| compound | system | functional | remark | imaginary vibrational frequency of O in the fixed host, lowest of three modes [1/cm] | median of the three oxygen vibration frequencies in the frozen-host approximation [1/cm] | highest of the three O vibrational frequencies with host atoms fixed [1/cm] |
|---|---|---|---|---|---|---|
| an extra O atom in amorphous Ni55W45 | in one cell, at the highest saddle of the easiest endless path, with nearby atoms Ni 1.85, W 2.01, W 2.10, W 2.25 Å away | DFT-r2SCAN | a learned potential made the glass | 313 | 371 | 604 |